First-principles data

crystal, symmetry, case, theory, result
monoclinic SnSiO4, P21, -, GGA-PBE, lattice constant a 5.295 Å; lattice constant b 4.863 Å; lattice constant c 7.741 Å; density 3.512 g/cm³; mean distance to the nearest neighbour 1.745 Å; β of the conventional cell 90.05 °
trigonal ZnCdTe2(11-20) slab, P3m1, d_slab = 6.7 Å, PBE+D3, ionization potential 5.44 eV